niobium silicide NbSi$_{2}$ in P6$_{2}$22, Ni diffusing by the vacancy mechanism, substitutional on the Si site, paired with V_Si by optB86b-vdW on r2SCAN geometries (remark: not checked against measurements) -> E$_{b}$(solute–vacancy), with E$_{b}$ > 0 for attraction -0.08 eV
tetragonal SrTiO$_{3}$, $\mathrm{Tc_{Ti}}$, charge +1, spin 1, about C1 symmetry, nucleus: Tc with 6 O at 1.89 to 2.01 Å, part of the defect and with the most spin by PBEsol on HSE06 geometries (remark: some of the distortion may be the host's own) -> net spin within the atom's Voronoi cell 1.196 electrons